Simulation summary

Task: estimate the r2SCAN+rVV10 result for Ba₄SrCl₁₀ [I4/m, no. 87].
Answer: mean Bader basin volume (Ba) 26.3 Å³, mean Bader basin volume (Sr) 19.2 Å³ and mean Bader basin volume (Cl) 32.8 Å³

Q: What does DFT (r2SCAN) give for TiAu₄ [I4/m, no. 87]?
A: The mean Bader basin volume (Ti) is 10.0 Å³ and the mean Bader basin volume (Au) is 18.7 Å³.

Q: What does DFT (r2SCAN) give for L12 Ag3Au [Pm-3m]?
A: The mean Bader basin volume (Ag) is 16.5 Å³ and the mean Bader basin volume (Au) is 19.9 Å³.

Task: estimate the DFT (r2SCAN) result for ScAuZn₄ [P6/mmm, no. 191].
Answer: mean Bader basin volume (Sc) 11.1 Å³, mean Bader basin volume (Au) 22.6 Å³ and mean Bader basin volume (Zn) 15.3 Å³

Q: What does DFT (r2SCAN) give for BaNiIrGe₂ [I4̄m2, no. 119]?
A: The mean Bader basin volume (Ba) is 26.5 Å³, the mean Bader basin volume (Ni) is 13.8 Å³, the mean Bader basin volume (Ir) is 22.6 Å³ and the mean Bader basin volume (Ge) is 21.0 Å³.

Task: estimate the DFT (r2SCAN) result for CoRuSb₄ [P2/m, no. 10].
Answer: mean Bader basin volume (Ru) 18.4 Å³, mean Bader basin volume (Co) 13.2 Å³ and mean Bader basin volume (Sb) 23.3 Å³

Q: What does DFT (r2SCAN) give for Ni₃PtO [Pm3̄m, no. 221]?
A: The mean Bader basin volume (Ni) is 9.7 Å³, the mean Bader basin volume (Pt) is 19.7 Å³ and the mean Bader basin volume (O) is 7.5 Å³.

Q: What does DFT (r2SCAN) give for Sc5Co2Ge [I4/mcm]?
A: The mean Bader basin volume (Sc) is 13.1 Å³, the mean Bader basin volume (Co) is 25.2 Å³ and the mean Bader basin volume (Ge) is 36.7 Å³.

Task: estimate the r2SCAN+U+rVV10 result for KPbVBr₆ [P3̄1c, no. 163].
Answer: mean Bader basin volume (K) 21.9 Å³, mean Bader basin volume (Pb) 25.7 Å³, mean Bader basin volume (V) 10.4 Å³ and mean Bader basin volume (Br) 39.8 Å³

Q: What does r2SCAN+rVV10 give for IrTe₆Br₃ [R3̄c, no. 167]?
A: The mean Bader basin volume (Ir) is 19.9 Å³, the mean Bader basin volume (Te) is 30.5 Å³ and the mean Bader basin volume (Br) is 35.7 Å³.

Q: What does DFT (r2SCAN) give for La₃AgAl₃ [C2/m, no. 12]?
A: The mean Bader basin volume (La) is 26.1 Å³, the mean Bader basin volume (Ag) is 27.7 Å³ and the mean Bader basin volume (Al) is 25.5 Å³.

Q: What does r2SCAN+rVV10 give for Ba₂PdUS₅ [Cmc2₁, no. 36]?
A: The mean Bader basin volume (Ba) is 25.6 Å³, the mean Bader basin volume (Pd) is 19.4 Å³, the mean Bader basin volume (U) is 19.0 Å³ and the mean Bader basin volume (S) is 27.9 Å³.

Task: estimate the DFT (r2SCAN) result for Ta₃RuN [Cmcm, no. 63].
Answer: mean Bader basin volume (Ta) 14.1 Å³, mean Bader basin volume (Ru) 20.1 Å³ and mean Bader basin volume (N) 9.9 Å³

Q: What does r2SCAN+rVV10 give for C₇H₅Cl₂FN₂O₃ [P1̄, no. 2]?
A: The mean Bader basin volume (C) is 7.0 Å³, the mean Bader basin volume (H) is 3.8 Å³, the mean Bader basin volume (O) is 15.5 Å³, the mean Bader basin volume (N) is 15.3 Å³, the mean Bader basin volume (Cl) is 28.5 Å³ and the mean Bader basin volume (F) is 15.1 Å³.

Q: What does DFT (r2SCAN) give for Ta₄ZnC₃ [P6₃/mmc, no. 194]?
A: The mean Bader basin volume (Ta) is 12.5 Å³, the mean Bader basin volume (Zn) is 17.6 Å³ and the mean Bader basin volume (C) is 11.3 Å³.

Task: estimate the r2SCAN+rVV10 result for In2AlAsSe3 [Cm].
Answer: mean Bader basin volume (In) 21.4 Å³, mean Bader basin volume (Al) 6.9 Å³, mean Bader basin volume (As) 35.0 Å³ and mean Bader basin volume (Se) 35.3 Å³

Task: estimate the DFT (r2SCAN) result for La₆Sc₂Mg [C2/m, no. 12].
Answer: mean Bader basin volume (La) 35.6 Å³, mean Bader basin volume (Sc) 26.3 Å³ and mean Bader basin volume (Mg) 28.8 Å³

Q: What does r2SCAN+rVV10 give for K₂AgVS₄ [Fddd, no. 70]?
A: The mean Bader basin volume (K) is 21.3 Å³, the mean Bader basin volume (Ag) is 21.6 Å³, the mean Bader basin volume (V) is 9.5 Å³ and the mean Bader basin volume (S) is 32.2 Å³.

Q: What does DFT (r2SCAN) give for ZrPt₂Zn₂ [I4/mmm, no. 139]?
A: The mean Bader basin volume (Zr) is 13.3 Å³, the mean Bader basin volume (Pt) is 22.8 Å³ and the mean Bader basin volume (Zn) is 12.5 Å³.

Task: estimate the DFT (r2SCAN) result for MgInSn [I4mm, no. 107].
Answer: mean Bader basin volume (Mg) 8.5 Å³, mean Bader basin volume (In) 31.1 Å³ and mean Bader basin volume (Sn) 33.8 Å³

Q: What does DFT (r2SCAN) give for Gd₃MgAlS₇ [P6₃, no. 173]?
A: The mean Bader basin volume (Gd) is 16.8 Å³, the mean Bader basin volume (Mg) is 5.3 Å³, the mean Bader basin volume (Al) is 5.0 Å³ and the mean Bader basin volume (S) is 27.9 Å³.

Task: estimate the DFT (r2SCAN) result for Ag2Al13 [P-1].
Answer: mean Bader basin volume (Ag) 21.2 Å³ and mean Bader basin volume (Al) 15.4 Å³

Q: What does r2SCAN+rVV10 give for CsLaMgI6 [P312]?
A: The mean Bader basin volume (Cs) is 41.2 Å³, the mean Bader basin volume (La) is 23.2 Å³, the mean Bader basin volume (Mg) is 6.7 Å³ and the mean Bader basin volume (I) is 55.8 Å³.

Task: estimate the DFT (r2SCAN) result for Sc₃Se₂ [R3̄m, no. 166].
Answer: mean Bader basin volume (Sc) 17.4 Å³ and mean Bader basin volume (Se) 28.5 Å³